Simulation summary

| formula | method | shortest bond from adsorbate O to surface Cu [Å] | longest C-H bond length within the adsorbate [Å] | C-C bond length within the adsorbate [Å] | C-O bond length within the adsorbate [Å] |
|---|---|---|---|---|---|
| CH3CHO_ads on copper (111) | rev-vdW-DF2 | 2.18 | 1.12 | 1.49 | 1.23 |